Computed values

LiAu [Fm-3m] by DFT (r2SCAN) -> volume 18.0 Å³ per atom